Computed values

crystal; system; method; remark; result
post-reactive complex for MoCl4 + AlI3 → MoCl3I + AlClI2 (ligand exchange, gas phase); triplet spin state; ωB97X-D3(BJ); -; "ΔS with respect to the free reactants at 298 K and 1 bar -168.6 J/(mol K); bond length d_Cl–Al of the additional bond between the two reacting species 2.29 Å; Cl-Al MBO (additional reactant–reactant bond) 0.61; net charge of the first reactant fragment from Hirshfeld population analysis 0.04 e; net spin population on the first reactant fragment 1.91"
AlH2Cl* dissociation to AlHCl* + H* at the (0001) surface of ruthenium; -; rev-vdW-DF2; this method puts whole depositions too far uphill; ΔE of reaction with adsorbates at infinite separation -0.06 eV
Ca-Zr codoped zincblende GaN with 16.7% and 16.7% of the cations replaced, respectively; stress-free, Ga32Ca8Zr8N48 SQS supercell, one configuration; r2SCAN+rVV10; "not checked against measurements; sensitive to the k-mesh or electronic state"; total energy relative to the wurtzite structure 49.3 meV per formula unit
Mo adatom on Mo/Si-terminated A15 Mo3Si(100); unreconstructed surface, lowest-energy termination; GGA-PBEsol; not checked against measurements; E_f,eff (300 °C, stoichiometric bulk reference) 1.37 eV